With rev-vdW-DF2//r2SCAN+rVV10, we obtain for a neutral Si atom on C's site in clean diamond(001)-2×1 (1.01 nm² cell) (remark: r2SCAN+rVV10 missed its lab check; includes a rearrangement of the surface; its electronic state is in doubt) an energy of the atom in the outermost layer relative to the ninth layer of -3.45 eV and an E(layer 3, under a dimer row) − E(layer 9) of -1.28 eV.
With r2SCAN+rVV10, we obtain for a neutral N atom on Si's site in clean Si(001)-(2×1) under −1.5% biaxial strain (cell cross-section 2.29 nm² parallel to the surface) (remark: this method missed its lab check; includes a rearrangement of the surface) an energy of the atom in the outermost layer relative to the ninth layer of -2.33 eV, an E(layer 3, between dimer rows) − E(layer 9) of 0.09 eV, an E(layer 3, under a dimer row) − E(layer 9) of -1.37 eV, a segregation energy from the ninth to the fourth atomic layer (between the dimer rows), negative if favourable of 0.03 eV, a segregation energy from layer 9 to layer 4 (beneath a dimer row), negative if favorable of -1.53 eV and a segregation energy from layer 9 to layer 6, negative if favorable of 0.02 eV.